Calculated properties

Q: What does DFT-LDA give for a sheet of CoNbTe2 (P3m1, no. 156) (2 layers)?
A: The cleaving energy is 0.36 J/m2.

Task: estimate the rVV10 result for a sheet of LaFAt2 (R3m, no. 160) (3 layers).
Answer: cleaving energy 0.32 J/m2

Task: estimate the HSE06+D3 result for a sheet of orthorhombic SiAs2 (Pbam) (1 layer).
Answer: cleaving energy 0.24 J/m2

Task: estimate the r2SCAN+D3(BJ) result for a sheet of VSnPtSe6 (Cm) (2 layers).
Answer: cleaving energy 0.43 J/m2

Q: What does r2SCAN+rVV10 give for a sheet of Ge4SSe3 (P2_1/m, no. 11) (1 layer) (remark: doubtful: it relaxed to a cell whose proportions differ from the given one's by over 8%)?
A: The cleaving energy is 0.46 J/m2.

Q: What does PET-MAD-S 1.6+D3(BJ) (machine-learned potential) give for a sheet of CaSb2F12 (P-1, no. 2) (2 layers)?
A: The cleaving energy is 0.25 J/m2.

Task: estimate the r2SCAN+D3(BJ) result for a sheet of SnTaHfSe6 (Cm, no. 8) (1 layer).
Answer: cleaving energy 0.35 J/m2

Q: What does rev-vdW-DF2 give for a sheet of stage-2 lithiated graphite (LiC12) (3 layers)?
A: The cleaving energy is 0.46 J/m2.

Q: What does rVV10 give for a sheet of gold difluoride (Cmce, no. 64) (1 layer)?
A: The cleaving energy is 0.56 J/m2.

Q: What does r2SCAN+D3(BJ)-ATM give for a sheet of HfSnPtSe6 (Cm) (1 layer)?
A: The cleaving energy is 0.27 J/m2.

Task: estimate the PET-OMat-S+D3(BJ) (machine-learned potential) result for a sheet of GaInS2 (Cm, no. 8) (1 layer).
Answer: cleaving energy 0.42 J/m2

Q: What does rVV10 give for a sheet of ZrS2Br2 (P-1, no. 2) (1 layer)?
A: The cleaving energy is 0.28 J/m2.